DFT results

Crystal & Symmetry & Case & Functional & Remark & Result \\
\hline
the gas-phase reaction Ni(CO)3(py) → Ni(CO)3 + pyridine & - & py: pyridine & a collision-limit estimate on ωB97M-V//PBE0-D3(BJ) & not checked against measurements; unsure, as CCSD(T) disagrees & log10 of an upper bound on the high-pressure rate constant in s⁻¹ (200 °C) 10.5; log10 of an upper bound on the high-pressure rate constant in s⁻¹ (300 °C) 11.8; log10 of an upper bound on the high-pressure rate constant in s⁻¹ (400 °C) 12.7 \\
amorphous InZnO_x (In/Zn = 1/1) & - & H atom (of a hydroxyl; nearest O at 0.990 and 1.66 Å; its O has Zn at 2.02 Å (which has 4 O), In at 2.21 Å (6 O), Zn at 2.27 Å (5 O)) at interstitial H (charge +1; as a hydroxyl; nearest metals Zn at 2.4 Å, In at 2.5 Å, Zn at 2.6 Å, In at 2.6 Å and In at 2.7 Å) & r²SCAN & such values missed their lab check, which had only other elements; a learned potential made the glass & quadrupole coupling C_Q of ²H 0.214 MHz; field-gradient asymmetry η 0.08 \\
ruthenium aluminide (RuAl) & No. 221 & silver replacing ruthenium & r²SCAN & - & relaxation volume (216-site supercell) 3.7 Å³; distance from the defect atom to the nearest Al atom 2.69 Å; Bader charge of the Ag defect atom -0.99 e \\
the gas-phase ion-pair formation e⁻ + Ge(NH2)4 → Ge(NH2)3⁺ + NH2⁻ + e⁻ & - & - & CCSD(T)//ωB97X-D3(BJ) & not checked against measurements & thermochemical threshold energy at 0 K 9.15 eV \\
cubic gallium arsenide & - & carbon replacing gallium, charge-neutral, 1 unpaired spin & GGA-PBEsol & from a small supercell, whose images affect the defect strongly & distance from C to As (the 3 nearest As) 2.12 Å; stretching force constant between C and As (the 3 nearest As) 3.3 eV/Å²; distance from C to As (the 4th nearest As) 2.14 Å; stretching force constant between C and As (the 4th nearest As) 3.8 eV/Å² \\
cadmium telluride (CdTe) & No. 216 & Li_Cd at the (111) intrinsic stacking fault, charge state -1 & HSE06 on r²SCAN geometries & not checked against measurements & segregation energy (on the site nearest the fault plane, negative if bound, from the side of the polar fault on which the guest's energy is lower) 0.015 eV; segregation energy (on the lowest site near the fault, negative if bound, from the side of the polar fault on which the guest's energy is lower) 0.003 eV \\
tetragonal (P42/nmc) ZrO2 with uncompensated vacancies on 1.56% of the O sites & - & clamped to the polar phase's (001) plane at 0% biaxial strain, in its own lowest orientation, Zr32O63 cell & r²SCAN+rVV10 & this method missed its lab check & mean static permittivity (at fixed strain) 51.9; static permittivity normal to the film (at fixed strain, with its fourfold axis in the film's plane) 69.4; lowest principal static permittivity (at fixed strain) 18.0; middle principal static permittivity (at fixed strain) 67.9; highest principal static permittivity (at fixed strain) 69.8 \\
clean (100) surface of TiN & - & tricarbonyl(trimethylenemethane)ruthenium adsorbed on a full inhibitor layer of benzotriazole (bound by benzotriazole → C6H4N3* + ½ H2; 5.0 per nm²), less one molecule per cell,, 1.78 nm² surface unit cell, gas-phase pressure of 10 Pa & transition-state theory on optB88-vdW//r²SCAN+rVV10 & not checked against measurements; with estimated vibrations & log10 of the equilibrium fractional coverage by the intact molecule, ignoring reactions (250 °C) -9.0 \\
amorphous multicomponent oxide with In, Ga and Zn cations in a mole ratio of 4:2:3 & - & mean spectrum of 8 random O atoms, quenched sample no. 2, free of defects, convolved with a 1 eV broadening function, energies calibrated on the observed peak of ZnO & LAK with a full core hole on r²SCAN geometries & such values missed their lab check; a learned potential made the glass & onset of the O K-edge absorption (where the cross-section reaches 0.25 Mb) 531.57 eV; centroid of the O K-edge absorption (over 528 to 548 eV) 538.41 eV; peak energy of the O K-edge absorption (the only peak) 533.7 eV \\
isolated neutral Ca–Rh atom pair & - & lowest state found, referenced to the free atoms & scalar-relativistic LDA & not checked against measurements & interaction energy (2 Å apart) -3.966 eV \\
bare NiSi(010), in the setting Pnma, whose b is the shortest axis & - & surface Si atom (bonded to 4 Ni and Si, and to F of the adsorbate; 0.1 Å above the adsorbate-free surface's top heavy atom; one of 3 alike) beside reacted ClF3 (split into Cl (on Si) and 3 × F (on Si)), coverage 0.89 per nm² & PBEsol ΔSCF on r²SCAN+rVV10 geometries & its lab check passed, but had no case like this; the thin slab distorts; the surface is metastable, as it has a lower form; other products may be lower & core-level Si 2p3/2 binding energy (from the Fermi level, calibrated to one measured line) 100.09 eV; core-level Si 2p3/2 binding-energy shift (relative to the substrate's own line) 0.32 eV \\
InGaZnO4 (amorphous, low density, 5.24 g/cm³) & - & Zn atom (bonded to 4 O; 3.86 Å from the defect) at interstitial H (charge +1; as a hydroxyl; nearest metals Zn at 2.4 Å, Zn at 2.5 Å, In at 2.7 Å, Ga at 3.5 Å and In at 3.6 Å) & r²SCAN & not checked against measurements; a learned potential made the glass; without the cell's charged background, about 0.2 eV higher per unit of positive charge; with the core hole its sign may differ & initial-state Zn 1s binding-energy shift (relative to its element's mean in the defect-free film) -0.22 eV; initial-state Zn 1s binding-energy shift (relative to the same atom without the defect) 0.15 eV \\